DFT results

Crystal & Symmetry & Theory & Result \\
\hline
hexagonal Mo1 P4 V3 & No. 187 & GGA-PBEsol & resistivity ρ at 300 K 24.4 μΩ-cm \\
monoclinic Mn2 P12 W1 & No. 15 & HSE06 & calculated energy gap 0.54 eV \\